Calculated properties

Formula	Symmetry	System	Method	Result
Pd(111) slab	-	11.2 Å thick film	PBEsol	mean nearest-neighbour (NN) spacing 2.734 Å; extent of the slab's atomic coordinates along the surface normal 8.934 Å; shortest interatomic distance 2.730 Å
MgCd2ZnS4(010) slab	Cm, No. 8	8.0 Å thick film	PBEsol	ionisation energy 6.28 eV